Simulation summary

hydroxylated (-111) surface of monoclinic ZrO2 with 4.5 bridging OH groups per nm², Ga atom (in C2H6Ga; bonded to 2 C, and to 2 O of the surface) of the adsorbed product of the step O-H* + GaMe3 → O-GaMe2* + CH4, adsorption density 0.75 nm⁻²; r2SCAN+rVV10 (remark: the product may have lower forms); shortest bond length Ga-C 1.97 Å; longest bond length Ga-C 1.98 Å; shortest bond length Ga-O (to the surface) 1.86 Å; longest bond length Ga-O (to the surface) 2.00 Å; height above the adsorbate-free surface's top heavy atom 0.9 Å